Relaxed structures from a DFT study of these cases, among others:
- the reaction 1/2 O2(g) → O(surface) on initially bare RuAl(110), after adsorbing 1.0 O per nm²
- the reaction O(g) → O(surface) on initially bare RuAl(110), after adsorbing 1.0 O per nm²
- the reaction H2O(g) → O(surface) + H2(g) on initially bare RuAl(110), after adsorbing 1.0 O per nm²
- the removal of one surface atom as Ru(g) on initially bare RuAl(110), after adsorbing 1.0 O per nm²
- the removal of one surface atom as AlO(g) on initially bare RuAl(110), after adsorbing 1.0 O per nm²
- the removal of one surface atom as Ru(g) on bare RuAl(110)
- the reaction 1/2 O2(g) → O(surface) on initially bare RuAl(110), after adsorbing 4.0 O per nm²
- the reaction O(g) → O(surface) on initially bare RuAl(110), after adsorbing 4.0 O per nm²

They can include metastable forms and reference structures, such as a clean host or a free molecule. Learned potentials proposed many of the starting structures, and made any amorphous part.

The surface at one coverage (Al32ORu32, net moment 1.6 μB), relaxed in r2SCAN+rVV10 with the first 32 atoms held:
65
Lattice="11.9071 0 0 -5.9535 8.4196 0 0 0 26" pbc="T T F"
Al 1.488 0 2
Al 4.465 0 2
Al 7.442 0 2
Al 10.419 0 2
Ru 0 2.105 2
Ru 2.977 2.105 2
Ru 5.954 2.105 2
Ru 8.93 2.105 2
Al -1.488 4.21 2
Al 1.488 4.21 2
Al 4.465 4.21 2
Al 7.442 4.21 2
Ru -2.977 6.315 2
Ru 0 6.315 2
Ru 2.977 6.315 2
Ru 5.954 6.315 2
Ru 0 0 4.105
Ru 2.977 0 4.105
Ru 5.954 0 4.105
Ru 8.93 0 4.105
Al -1.488 2.105 4.105
Al 1.488 2.105 4.105
Al 4.465 2.105 4.105
Al 7.442 2.105 4.105
Ru -2.977 4.21 4.105
Ru 0 4.21 4.105
Ru 2.977 4.21 4.105
Ru 5.954 4.21 4.105
Al -4.465 6.315 4.105
Al -1.488 6.315 4.105
Al 1.488 6.315 4.105
Al 4.465 6.315 4.105
Al 4.463 0.001 6.183
Al 7.442 0.014 6.189
Al 10.421 0.001 6.183
Ru 0.009 2.11 6.194
Ru 2.968 2.11 6.194
Ru 5.953 2.107 6.186
Ru 8.931 2.107 6.186
Al -1.488 4.214 6.184
Al 1.488 4.21 6.184
Al 4.464 4.214 6.184
Al 7.442 4.209 6.217
Ru -2.977 6.315 6.186
Ru 0.01 6.313 6.218
Ru 2.967 6.313 6.218
Ru 5.954 6.315 6.186
Al -4.465 8.408 6.184
Al 1.488 2.012 8.246
Ru 5.926 0.082 8.286
Ru 8.958 0.082 8.286
Al -1.444 2.105 8.285
Al 4.42 2.104 8.285
Al 7.442 2.168 8.297
Ru -2.913 4.205 8.29
Ru 0.024 4.177 8.338
Ru 2.953 4.177 8.338
Ru 5.89 4.204 8.29
Al -1.484 6.34 8.26
Al 4.461 6.34 8.259
Al 7.442 6.258 8.299
Al 1.488 6.521 8.32
Ru -2.98 8.389 8.283
Ru 5.956 8.389 8.284
O 1.489 5.078 9.38

The surface at one coverage (Al32O4Ru32, net moment 2.4 μB), relaxed in r2SCAN+rVV10 with the first 32 atoms held:
68
Lattice="11.9071 0 0 -5.9535 8.4196 0 0 0 26" pbc="T T F"
Al 1.488 0 2
Al 4.465 0 2
Al 7.442 0 2
Al 10.419 0 2
Ru 0 2.105 2
Ru 2.977 2.105 2
Ru 5.954 2.105 2
Ru 8.93 2.105 2
Al -1.488 4.21 2
Al 1.488 4.21 2
Al 4.465 4.21 2
Al 7.442 4.21 2
Ru -2.977 6.315 2
Ru 0 6.315 2
Ru 2.977 6.315 2
Ru 5.954 6.315 2
Ru 0 0 4.105
Ru 2.977 0 4.105
Ru 5.954 0 4.105
Ru 8.93 0 4.105
Al -1.488 2.105 4.105
Al 1.488 2.105 4.105
Al 4.465 2.105 4.105
Al 7.442 2.105 4.105
Ru -2.977 4.21 4.105
Ru 0 4.21 4.105
Ru 2.977 4.21 4.105
Ru 5.954 4.21 4.105
Al -4.465 6.315 4.105
Al -1.488 6.315 4.105
Al 1.488 6.315 4.105
Al 4.465 6.315 4.105
Al 1.485 0.008 6.181
Al 10.435 0 6.183
Ru -0.003 2.11 6.196
Ru 2.991 2.113 6.205
Ru 5.953 2.102 6.222
Ru 8.927 2.097 6.205
Al -1.478 4.213 6.19
Al 1.483 4.215 6.151
Al 4.468 4.215 6.172
Al 7.442 4.204 6.171
Ru -2.981 6.319 6.203
Ru -0.003 6.308 6.174
Ru 2.98 6.304 6.213
Ru 5.951 6.314 6.238
Al -1.498 8.403 6.181
Al 1.474 8.407 6.197
Ru 8.957 0.11 8.233
Al 1.512 2.156 8.236
Ru 8.948 4.107 8.231
Al 7.468 6.074 8.242
Al -1.483 6.244 8.235
Al 1.473 6.468 8.236
Ru 2.926 0.006 8.334
Ru 0.052 0.072 8.347
Ru 0.11 4.246 8.277
Ru 2.945 4.215 8.312
Ru 5.902 4.158 8.282
Al 4.449 6.492 8.273
Ru -0.098 8.409 8.262
Al 4.358 2.055 8.358
Al -1.337 2.159 8.412
Al 7.325 2.08 8.519
O 8.964 2.106 9.299
O -4.48 7.459 9.347
O 4.435 5.071 9.363
O 5.787 2.015 9.455

The surface at one coverage (Al32O4Ru32, net moment 0.3 μB), relaxed in r2SCAN+rVV10 with the first 32 atoms held:
68
Lattice="11.9071 0 0 -5.9535 8.4196 0 0 0 26" pbc="T T F"
Al 1.488 0 2
Al 4.465 0 2
Al 7.442 0 2
Al 10.419 0 2
Ru 0 2.105 2
Ru 2.977 2.105 2
Ru 5.954 2.105 2
Ru 8.93 2.105 2
Al -1.488 4.21 2
Al 1.488 4.21 2
Al 4.465 4.21 2
Al 7.442 4.21 2
Ru -2.977 6.315 2
Ru 0 6.315 2
Ru 2.977 6.315 2
Ru 5.954 6.315 2
Ru 0 0 4.105
Ru 2.977 0 4.105
Ru 5.954 0 4.105
Ru 8.93 0 4.105
Al -1.488 2.105 4.105
Al 1.488 2.105 4.105
Al 4.465 2.105 4.105
Al 7.442 2.105 4.105
Ru -2.977 4.21 4.105
Ru 0 4.21 4.105
Ru 2.977 4.21 4.105
Ru 5.954 4.21 4.105
Al -4.465 6.315 4.105
Al -1.488 6.315 4.105
Al 1.488 6.315 4.105
Al 4.465 6.315 4.105
Ru 0 2.122 6.196
Ru 2.977 2.122 6.196
Ru 5.954 2.122 6.196
Ru 8.93 2.122 6.196
Al -1.488 4.249 6.155
Al 1.488 4.249 6.155
Al 4.465 4.249 6.155
Al 7.442 4.249 6.155
Al -4.465 8.413 6.207
Al -1.489 8.413 6.207
Al 1.488 8.413 6.207
Al 4.465 8.413 6.207
Ru -2.977 6.342 6.308
Ru 0 6.343 6.309
Ru 2.977 6.343 6.308
Ru 5.954 6.343 6.308
Ru 0 3.904 8.228
Ru 2.977 3.904 8.228
Ru 5.954 3.904 8.228
Ru 8.93 3.904 8.228
Ru 1.489 1.843 8.263
Ru 4.464 1.844 8.263
Ru 7.442 1.844 8.263
Ru 10.419 1.844 8.263
Al -1.489 5.972 8.34
Al 1.489 5.972 8.339
Al 4.465 5.973 8.339
Al 7.442 5.973 8.339
Al -2.977 8.32 9.143
Al 0 8.318 9.137
Al 2.976 8.319 9.141
Al 5.953 8.319 9.14
O -4.465 7.314 9.574
O -1.489 7.314 9.574
O 1.488 7.314 9.574
O 4.464 7.314 9.575

The surface at one coverage (Al32O8Ru32, net moment 2.3 μB), relaxed in r2SCAN+rVV10 with the first 32 atoms held:
72
Lattice="11.9071 0 0 -5.9535 8.4196 0 0 0 26" pbc="T T F"
Al 1.488 0 2
Al 4.465 0 2
Al 7.442 0 2
Al 10.419 0 2
Ru 0 2.105 2
Ru 2.977 2.105 2
Ru 5.954 2.105 2
Ru 8.93 2.105 2
Al -1.488 4.21 2
Al 1.488 4.21 2
Al 4.465 4.21 2
Al 7.442 4.21 2
Ru -2.977 6.315 2
Ru 0 6.315 2
Ru 2.977 6.315 2
Ru 5.954 6.315 2
Ru 0 0 4.105
Ru 2.977 0 4.105
Ru 5.954 0 4.105
Ru 8.93 0 4.105
Al -1.488 2.105 4.105
Al 1.488 2.105 4.105
Al 4.465 2.105 4.105
Al 7.442 2.105 4.105
Ru -2.977 4.21 4.105
Ru 0 4.21 4.105
Ru 2.977 4.21 4.105
Ru 5.954 4.21 4.105
Al -4.465 6.315 4.105
Al -1.488 6.315 4.105
Al 1.488 6.315 4.105
Al 4.465 6.315 4.105
Al 10.419 0 6.197
Ru 0.01 2.104 6.228
Ru 2.963 2.095 6.213
Ru 5.967 2.095 6.213
Ru 8.92 2.104 6.228
Al -1.488 4.229 6.162
Al 1.491 4.238 6.161
Al 4.465 4.237 6.16
Al 7.439 4.238 6.161
Al -4.47 8.408 6.177
Al -1.488 8.401 6.184
Al 1.493 8.408 6.177
Ru -2.976 6.303 6.252
Ru -0.001 6.303 6.252
Ru 2.977 6.316 6.265
Ru 5.953 6.316 6.265
Ru 4.465 1.824 8.247
Ru 0.003 3.897 8.185
Ru 2.981 3.898 8.188
Ru 5.949 3.898 8.188
Ru 8.927 3.897 8.185
Ru 1.526 1.839 8.334
Ru 7.404 1.839 8.333
Ru 10.419 1.8 8.31
Al -1.488 6.131 8.438
Al 1.482 6.125 8.436
Al 4.465 6.098 8.445
Al 7.448 6.125 8.436
O -2.981 6.902 9.262
O 0.004 6.902 9.262
O 2.976 6.863 9.333
O 5.954 6.863 9.333
Al 0.012 0.155 9.704
Al 8.918 0.155 9.704
Al 3.164 0.155 9.908
Al 5.766 0.155 9.908
O 1.549 0.761 10.179
O 7.381 0.761 10.18
O 10.419 0.769 10.295
O 4.465 0.236 11.018

The surface at one coverage (Al32O12Ru32, net moment 2.3 μB), relaxed in r2SCAN+rVV10 with the first 32 atoms held:
76
Lattice="11.9071 0 0 -5.9535 8.4196 0 0 0 26" pbc="T T F"
Al 1.488 0 2
Al 4.465 0 2
Al 7.442 0 2
Al 10.419 0 2
Ru 0 2.105 2
Ru 2.977 2.105 2
Ru 5.954 2.105 2
Ru 8.93 2.105 2
Al -1.488 4.21 2
Al 1.488 4.21 2
Al 4.465 4.21 2
Al 7.442 4.21 2
Ru -2.977 6.315 2
Ru 0 6.315 2
Ru 2.977 6.315 2
Ru 5.954 6.315 2
Ru 0 0 4.105
Ru 2.977 0 4.105
Ru 5.954 0 4.105
Ru 8.93 0 4.105
Al -1.488 2.105 4.105
Al 1.488 2.105 4.105
Al 4.465 2.105 4.105
Al 7.442 2.105 4.105
Ru -2.977 4.21 4.105
Ru 0 4.21 4.105
Ru 2.977 4.21 4.105
Ru 5.954 4.21 4.105
Al -4.465 6.315 4.105
Al -1.488 6.315 4.105
Al 1.488 6.315 4.105
Al 4.465 6.315 4.105
Al 1.48 4.146 6.148
Al -1.481 4.162 6.126
Al 4.456 4.238 6.135
Al 4.463 0.124 6.151
Al 7.442 0.082 6.161
Ru -0.004 2.075 6.237
Ru 2.971 2.116 6.244
Ru 5.956 2.143 6.238
Ru 8.935 2.104 6.234
Al 7.458 4.257 6.156
Ru 0.001 6.196 6.248
Ru -2.939 6.263 6.245
Al -4.449 8.394 6.219
Al 4.45 8.397 6.183
Ru 2.957 6.243 6.271
Ru 5.947 6.31 6.275
O 1.446 7.205 7.435
O -1.433 7.264 7.407
Ru -0.105 3.88 8.244
Ru 3.063 3.894 8.24
Ru 5.927 4.001 8.161
Ru 8.992 3.988 8.178
Ru 1.484 1.697 8.304
Ru 7.444 2.07 8.265
Ru 4.471 1.905 8.392
Ru 10.396 1.856 8.364
Al 4.438 6.211 8.542
Al 7.456 6.197 8.526
Al -1.533 6.173 8.845
Al 1.481 6.396 9.027
O 1.478 4.669 9.224
O 5.944 6.981 9.357
O -3.055 6.962 9.548
O 7.427 0.711 9.576
O 3.098 6.904 9.63
Al -0.057 0.263 9.832
O -0.097 6.846 9.768
Al 3.004 0.275 9.88
O 10.274 0.823 10.339
O 4.606 0.799 10.351
O 1.462 0.874 10.419
Al 0.192 8.398 10.629
Al 2.795 8.404 10.585
O 1.516 8.119 11.742

The surface at one coverage (Al32O12Ru32, net moment 1.7 μB), relaxed in r2SCAN+rVV10 with the first 32 atoms held:
76
Lattice="11.9071 0 0 -5.9535 8.4196 0 0 0 26" pbc="T T F"
Al 1.488 0 2
Al 4.465 0 2
Al 7.442 0 2
Al 10.419 0 2
Ru 0 2.105 2
Ru 2.977 2.105 2
Ru 5.954 2.105 2
Ru 8.93 2.105 2
Al -1.488 4.21 2
Al 1.488 4.21 2
Al 4.465 4.21 2
Al 7.442 4.21 2
Ru -2.977 6.315 2
Ru 0 6.315 2
Ru 2.977 6.315 2
Ru 5.954 6.315 2
Ru 0 0 4.105
Ru 2.977 0 4.105
Ru 5.954 0 4.105
Ru 8.93 0 4.105
Al -1.488 2.105 4.105
Al 1.488 2.105 4.105
Al 4.465 2.105 4.105
Al 7.442 2.105 4.105
Ru -2.977 4.21 4.105
Ru 0 4.21 4.105
Ru 2.977 4.21 4.105
Ru 5.954 4.21 4.105
Al -4.465 6.315 4.105
Al -1.488 6.315 4.105
Al 1.488 6.315 4.105
Al 4.465 6.315 4.105
Ru 2.978 2.047 6.083
Ru -0.013 2.127 6.08
Ru 5.962 2.183 6.085
Ru 6.019 6.233 6.132
Ru -3.027 6.334 6.136
Ru 2.951 6.399 6.108
Ru 8.908 2.074 6.152
Ru 1.564 4.226 6.203
Al 7.508 4.18 6.178
Ru 0.047 6.314 6.154
Ru 7.259 0.098 6.314
Ru -1.441 4.237 6.285
Ru 4.336 4.237 6.321
Ru -4.52 8.403 6.284
Ru 4.699 8.372 6.539
Ru 4.556 0.013 6.801
Al 4.629 2.438 8.145
Al -1.631 5.951 8.122
Al -1.622 2.531 8.151
Al 1.514 2.898 8.199
Al 4.579 6.042 8.183
Al 1.709 5.669 8.316
Ru 2.829 8.034 8.26
Al 7.553 2.021 8.41
Al 0.092 0.408 8.507
Al 2.873 0.397 8.46
Al -4.446 6.317 8.537
Al 0.278 7.876 8.532
O 3.001 2.109 9.231
O -0.01 2.151 9.223
O 6.061 2.686 9.226
O 8.942 2.766 9.317
O 5.972 5.614 9.278
O -2.951 5.651 9.317
O -4.462 8.017 9.317
O 1.544 4.249 9.548
Al 5.973 4.137 10.372
Al -2.918 4.201 10.44
Al 2.827 3.314 10.686
Al 0.212 3.373 10.689
O 4.333 4.016 10.885
O -1.262 4.132 10.93
O 7.462 4.198 11.197
O 1.509 2.825 11.653

The surface at one coverage (Al32O16Ru32, net moment 0.4 μB), relaxed in r2SCAN+rVV10 with the first 32 atoms held:
80
Lattice="11.9071 0 0 -5.9535 8.4196 0 0 0 26" pbc="T T F"
Al 1.488 0 2
Al 4.465 0 2
Al 7.442 0 2
Al 10.419 0 2
Ru 0 2.105 2
Ru 2.977 2.105 2
Ru 5.954 2.105 2
Ru 8.93 2.105 2
Al -1.488 4.21 2
Al 1.488 4.21 2
Al 4.465 4.21 2
Al 7.442 4.21 2
Ru -2.977 6.315 2
Ru 0 6.315 2
Ru 2.977 6.315 2
Ru 5.954 6.315 2
Ru 0 0 4.105
Ru 2.977 0 4.105
Ru 5.954 0 4.105
Ru 8.93 0 4.105
Al -1.488 2.105 4.105
Al 1.488 2.105 4.105
Al 4.465 2.105 4.105
Al 7.442 2.105 4.105
Ru -2.977 4.21 4.105
Ru 0 4.21 4.105
Ru 2.977 4.21 4.105
Ru 5.954 4.21 4.105
Al -4.465 6.315 4.105
Al -1.488 6.315 4.105
Al 1.488 6.315 4.105
Al 4.465 6.315 4.105
Ru 0.088 2.144 6.149
Ru 2.913 2.067 6.103
Ru 5.913 2.216 6.135
Al 7.49 4.178 6.149
Ru 5.975 6.216 6.141
Ru -2.967 6.288 6.099
Ru -0.003 6.27 6.076
Ru 2.916 6.439 6.105
Ru 8.954 2.081 6.239
Ru 1.59 4.226 6.248
Ru -1.482 8.403 6.209
Ru -1.474 4.189 6.258
Ru 4.327 4.259 6.264
Ru 4.698 8.403 6.302
Ru 7.105 0.042 6.521
Ru -4.552 8.397 6.576
Ru 9.11 0.046 8.073
Al -4.48 6.38 8.146
Al 1.431 6.399 8.148
Al 4.421 5.998 8.216
Al 7.647 2.344 8.319
Al 5.666 0.579 8.405
Al -1.594 6.542 8.362
Al 4.596 3.207 8.484
Al 2.756 0.687 8.603
Al -1.569 2.57 8.567
Al 0.032 0.137 8.854
O 5.997 2.19 9.112
O 3.138 2.413 9.123
O -3.098 5.947 9.192
O -0.002 6.105 9.242
O -1.701 8.24 9.155
O 2.854 6.423 9.306
O 10.474 0.962 9.369
O 8.806 3.184 9.4
O -0.088 3.262 9.364
O 5.957 6.75 9.371
O 4.6 4.621 9.602
O 1.348 0.915 9.811
Al 1.527 2.695 9.803
Al -0.096 4.737 10.37
Al -3.122 4.651 10.475
Al 3.168 5.289 10.656
O 1.692 4.276 10.758
Al 5.742 5.552 10.822
O -1.562 4.772 11.205
O 7.229 4.854 11.157
O 4.328 5.851 11.769

The surface at one coverage (Al32O24Ru32), relaxed in r2SCAN+rVV10 with the first 32 atoms held:
88
Lattice="11.9071 0 0 -5.9535 8.4196 0 0 0 26" pbc="T T F"
Al 1.488 0 2
Al 4.465 0 2
Al 7.442 0 2
Al 10.419 0 2
Ru 0 2.105 2
Ru 2.977 2.105 2
Ru 5.954 2.105 2
Ru 8.93 2.105 2
Al -1.488 4.21 2
Al 1.488 4.21 2
Al 4.465 4.21 2
Al 7.442 4.21 2
Ru -2.977 6.315 2
Ru 0 6.315 2
Ru 2.977 6.315 2
Ru 5.954 6.315 2
Ru 0 0 4.105
Ru 2.977 0 4.105
Ru 5.954 0 4.105
Ru 8.93 0 4.105
Al -1.488 2.105 4.105
Al 1.488 2.105 4.105
Al 4.465 2.105 4.105
Al 7.442 2.105 4.105
Ru -2.977 4.21 4.105
Ru 0 4.21 4.105
Ru 2.977 4.21 4.105
Ru 5.954 4.21 4.105
Al -4.465 6.315 4.105
Al -1.488 6.315 4.105
Al 1.488 6.315 4.105
Al 4.465 6.315 4.105
Ru 0.061 2.118 6.056
Ru 2.917 2.092 6.056
Ru 6.015 2.118 6.056
Ru 8.87 2.092 6.056
Ru -2.917 6.327 6.056
Ru -0.059 6.302 6.055
Ru 3.036 6.327 6.056
Ru 5.895 6.302 6.055
Ru 4.476 0.012 6.314
Ru 10.43 0.012 6.314
Ru -1.5 4.197 6.314
Ru 1.517 4.223 6.316
Ru 4.454 4.197 6.314
Ru 7.47 4.223 6.316
Ru -4.494 8.408 6.316
Ru 1.46 8.408 6.316
Al -1.489 2.106 8.3
Al 4.464 2.106 8.3
Al -4.466 6.315 8.305
Al 1.487 6.315 8.305
O 4.419 0.236 8.434
O 10.373 0.236 8.434
O -1.444 3.976 8.434
O 4.51 3.976 8.434
O 1.543 4.442 8.435
O 7.497 4.442 8.435
O -4.521 8.188 8.435
O 1.432 8.188 8.435
O -0.061 2.029 9.499
O 5.893 2.029 9.499
O 3.037 2.183 9.499
O 8.991 2.183 9.499
O 0.06 6.224 9.498
O 6.013 6.224 9.497
O -3.037 6.406 9.497
O 2.916 6.405 9.497
Al -0.018 0.083 9.634
Al 5.936 0.083 9.634
Al 2.993 4.13 9.634
Al 8.947 4.13 9.634
Al 0.016 4.283 9.632
Al 5.969 4.283 9.632
Al -2.994 8.347 9.631
Al 2.96 8.347 9.631
Al 1.488 2.106 10.378
Al 7.442 2.106 10.378
Al -1.488 6.315 10.374
Al 4.465 6.315 10.373
O 1.522 0.397 10.754
O 7.475 0.397 10.754
O 1.454 3.814 10.754
O 7.408 3.814 10.754
O -1.526 4.605 10.752
O 4.427 4.605 10.752
O -1.451 8.025 10.752
O 4.502 8.025 10.751

The surface at one coverage (Al32O24Ru32, net moment 1.1 μB), relaxed in r2SCAN+rVV10 with the first 32 atoms held:
88
Lattice="11.9071 0 0 -5.9535 8.4196 0 0 0 26" pbc="T T F"
Al 1.488 0 2
Al 4.465 0 2
Al 7.442 0 2
Al 10.419 0 2
Ru 0 2.105 2
Ru 2.977 2.105 2
Ru 5.954 2.105 2
Ru 8.93 2.105 2
Al -1.488 4.21 2
Al 1.488 4.21 2
Al 4.465 4.21 2
Al 7.442 4.21 2
Ru -2.977 6.315 2
Ru 0 6.315 2
Ru 2.977 6.315 2
Ru 5.954 6.315 2
Ru 0 0 4.105
Ru 2.977 0 4.105
Ru 5.954 0 4.105
Ru 8.93 0 4.105
Al -1.488 2.105 4.105
Al 1.488 2.105 4.105
Al 4.465 2.105 4.105
Al 7.442 2.105 4.105
Ru -2.977 4.21 4.105
Ru 0 4.21 4.105
Ru 2.977 4.21 4.105
Ru 5.954 4.21 4.105
Al -4.465 6.315 4.105
Al -1.488 6.315 4.105
Al 1.488 6.315 4.105
Al 4.465 6.315 4.105
Ru 4.382 0.169 6.112
Ru 0.219 2.085 6.141
Ru -2.812 6.298 6.108
Ru 2.791 2.066 6.225
Ru 6.07 2.075 6.176
Ru 8.749 2.122 6.162
Ru 4.471 3.97 6.226
Ru -0.1 6.305 6.171
Ru 5.73 6.349 6.237
Ru 3.147 6.365 6.192
Ru -4.465 8.174 6.213
Ru 1.558 8.254 6.187
Ru 10.422 0.299 6.289
Ru -1.514 4.057 6.269
Ru 1.467 4.404 6.29
Ru 7.447 4.398 6.314
O 4.348 5.384 7.62
O 1.534 2.911 7.744
O -0.199 7.049 8.236
Al 5.862 0.395 8.269
O -1.263 4.197 8.324
O 7.4 4.331 8.385
Al -3.02 8.125 8.434
O 10.809 0.891 8.514
Al 7.758 2.585 8.495
Al 6.096 8.077 8.487
Al -1.324 2.558 9.036
Al -1.169 5.816 9.012
O 4.258 0.741 9.084
O 1.545 0.476 9.326
O -2.849 6.492 9.306
O 6.834 1.336 9.431
Al 1.507 2.245 9.428
Al 4.591 5.367 9.376
O 5.98 6.534 9.476
Al 7.521 5.574 9.612
O 9.026 2.698 9.826
O 5.169 3.768 9.899
Al 4.409 2.153 10.096
O 0.04 2.788 10.209
O 3.096 5.609 10.327
O -0.12 5.604 10.41
O 2.8 2.771 10.491
Al 1.483 6.211 10.958
O 7.452 4.697 11.139
Al 6.863 1.005 11.259
Al 8.751 3.466 11.443
Al -0.129 4.119 11.417
O 1.413 7.822 11.438
O 5.274 1.742 11.524
Al 3.119 4.22 11.573
Al 5.997 3.542 11.692
O 7.512 2.429 12.109
O -1.658 3.897 12.11
O 1.468 4.68 12.054
O 4.592 4.246 12.437
